First-principles data

## Mn solute at the (10-13)[1-210] symmetrical tilt grain boundary in hcp Ru, on the most open Ru site of the GB, 1 solute/0.67 nm²
r2SCAN results
remark: this method missed its lab check
segregation energy ΔE_seg from a bulk Ru substitutional site (negative if bound): -0.25 eV